crystal	symmetry	system	method	remark	result
Ba-Mg-Au compound BaMg2Au2	I4/mmm	Ni atom occupying an Au lattice site, 1 out of 10	r2SCAN meta-GGA	-	substitution energy 1.80 eV
hafnium tin sulfide (HfSn2S6)	-	2D slab	r2SCAN meta-GGA	-	unit-cell parameter a 6.369 Å; thickness between the outermost atoms 2.906 Å
calcium zinc oxide (CaZnO2)	P3121	-	HSE06 hybrid DFT	-	V/N 13.9 Å³/atom
LaPdAuAg	R3m	-	DFT-LDA	doubtful: it includes the strain energy of another functional's geometry	enthalpy of formation -0.50 eV per atom
InMnI3	C2/m	(001) surface, 10.6 Å film	BEEF-vdW	not the ground state	EA 4.32 eV
In3Al2P3As2	Imm2	-	r2SCAN meta-GGA	-	V/N 24.5 Å³/atom
W-Ru-Ni compound WRuNi2	I4/mmm	-	DFT (PBEsol)	-	wavenumber of the lowest-lying optical phonon at the Brillouin zone centre (negative if imaginary) 127.2 cm-1
UAsS	P4/nmm	neutral H at an interstitial site, 24-atom supercell	r2SCAN meta-GGA	-	electronic DOS in a window of about ±0.4 eV centered on the Fermi energy 0.788 states/eV per atom; spin polarisation of the electronic states near the Fermi level 82.44 %; total magnetization of the cell 20.7 Bohr magnetons; largest on-site spin moment 2.525 Bohr magnetons
cobalt nickel germanide (CoNiGe)	Pmc21	neutral Ni vacancy (next to 4 Co, 5 Ge and 4 Ni), 24-atom supercell	DFT (PBEsol)	-	electronic DOS in a window of about ±0.4 eV centered on the Fermi energy 0.865 states/eV per atom
magnesium silver aluminum telluride (Mg2AgAlTe4)	I-42m	Ti atom occupying an Al lattice site, 1 out of 5	DFT (PBEsol)	-	substitution energy 0.61 eV
In3SeF7	-	Br atom occupying a F lattice site (site 1 of 3) in a sheet, 1 out of 21	r2SCAN+rVV10	-	calculated maximum bandgap in the neighbourhood of the Fermi energy 3.716 eV; calculated ε(lowest unoccupied) − ε(highest occupied) 3.716 eV
Ca-Pd-Ga compound CaPd4Ga6	P-6m2	Au atom occupying a Pd lattice site (9-fold site), 1 out of 12	r2SCAN+rVV10	-	electronic DOS in a window of about ±0.4 eV centered on the Fermi energy 0.326 states/eV per atom